Q: What does r²SCAN give for NaLaZr2O6 in Pmc21?
A: The bulk modulus K is 141 GPa.

Task: estimate the r²SCAN result for In<sub>4</sub>AlN<sub>5</sub> in I-4, No. 82.
Answer: bulk modulus K 153 GPa

Task: estimate the r2SCAN+D4 result for Cd<sub>2</sub>SbBr<sub>2</sub> in P2<sub>1</sub>/c, No. 14.
Answer: bulk modulus K 27 GPa

Q: What does r²SCAN give for Fe<sub>7</sub>Co<sub>11</sub> in Cmmm, No. 65?
A: The bulk modulus K is 200 GPa.

Q: What does PBEsol give for Ti<sub>18</sub>Al<sub>5</sub>Sn<sub>7</sub>N<sub>9</sub> in Cm, No. 8?
A: The bulk modulus K is 144 GPa.

Q: What does r2SCAN+U give for Li2GaRhTi2O8 in P212121?
A: The bulk modulus K is 139 GPa.

Task: estimate the r2SCAN+rVV10 result for Sm6Ge3Se14 in P3.
Answer: bulk modulus K 63 GPa

Q: What does r2SCAN+rVV10 give for CsRb<sub>2</sub>Br<sub>2</sub>Cl in I4/mmm, No. 139?
A: The bulk modulus K is 16 GPa.

Task: estimate the r²SCAN result for CePmN<sub>2</sub> in R-3m, No. 166.
Answer: bulk modulus K 140 GPa

Q: What does r²SCAN give for CrNb<sub>4</sub>V<sub>2</sub>SiO<sub>20</sub> in P2, No. 3?
A: The bulk modulus K is 49 GPa.

Q: What does r2SCAN+rVV10 give for Hg<sub>30</sub>Be<sub>8</sub>SnTcSe<sub>40</sub> in P1, No. 1?
A: The bulk modulus K is 52 GPa.

Q: What does r²SCAN give for LuHf<sub>2</sub>Pt<sub>3</sub>SnGeBi in C222<sub>1</sub>, No. 20?
A: The bulk modulus K is 134 GPa.

Task: estimate the r²SCAN result for Y<sub>2</sub>BiO in P4/nmm, No. 129.
Answer: bulk modulus K 86 GPa

Task: estimate the r²SCAN result for Mn3FeCo4As2 in I4/mmm.
Answer: bulk modulus K 129 GPa

Task: estimate the r²SCAN result for Ra2B2O5 in P21/c.
Answer: bulk modulus K 58 GPa

Q: What does r2SCAN+rVV10 give for Pd4Pt2Au3Bi in Imm2?
A: The bulk modulus K is 181 GPa.